Calculated properties

compound, space group, system, theory, D(E) averaged from about 0.4 eV below to about 0.4 eV above EF [states/eV per atom]
Ca₄YSe₅, I4/m, -, HSEsol, 0.209
ScV4Al8, I4/mmm, "Ga substituting for Al (10-fold site), 1 in 16", HSE, 0.358
Mg₄YCu, Cmmm, "calcium at the magnesium position (site 6 of 6), 1 in 32", r²SCAN+rVV10, 0.503
PdAu₅In₂, Pbam, -, HSE03, 0.295